First-principles data

Compound  Case  Theory  Remark  Result
(NH2 + H)/Si(100)-(2×1) with one pair on every dimer and all pairs oriented alike along the row  gain peak (mostly the symmetric N-H stretch of NH2 bonded to Si) in the infrared difference spectrum (after less before, reacting groups only, field normal to the surface, 20 cm-1 line width) of the step N-H* + MoO2Cl2 → N-MoO2Cl* + HCl, computational cell 1.2 nm² in area  r2SCAN+rVV10  the product may have lower forms  harmonic vibrational wavenumber ν̃ 3455 cm⁻¹
α-cristobalite SiO2(101) with 4.9 single silanols per nm²  band of the bend of CH bonded to two C (the 4th highest in wavenumber of 7 such; 2 modes per cell) at the reacting site after the step O-H* + SiPh(OMe)3 → O-SiPh(OMe)2* + MeOH, 1.6 nm² cell  rev-vdW-DF2  such values missed their lab check in r2SCAN+rVV10; the product may have lower forms  harmonic vibrational frequency (intensity-weighted average) 981 cm⁻¹
β-Si3N4(0001) with 6.0 NH2 and 6.0 NH per nm²  band of the antisymmetric N-H stretch of NH2 bonded to Mo (mixed with the antisymmetric N-H stretch of NH2 bonded to Si; one mode per cell) at the reacting site after the step N-MoF5* + NH3 → N-MoF4(NH2)* + HF (earlier: MoF6 binds at N-H and loses F as HF; one surface proton had also moved), 1.5 nm² cell  r2SCAN+rVV10  such values missed their lab check in r2SCAN+rVV10; the product may have lower forms  harmonic vibrational wavenumber ν̃ 3615 cm⁻¹; Morse estimate of the anharmonic vibrational wave number 3458 cm⁻¹; vibrational wavenumber in the harmonic approximation with hydrogen exchanged for deuterium 2669 cm⁻¹
hydroxylated α-Al2O3(0001) (15.3 bridging OH/nm²)  band of the rock of CH3 bonded to Si (mixed with the antisymmetric Si-C stretch of CH3 bonded to Si; the lower in wavenumber of 2 such; one mode per cell) at the reacting site after the step O-H* + SiMe2(NMe2)2 → O-SiMe2(NMe2)* + HNMe2, computational cell 1.4 nm² in area  GGA-PBEsol  such values missed their lab check in r2SCAN+rVV10; the product may have lower forms  harmonic vibrational wavenumber ν̃ 644 cm⁻¹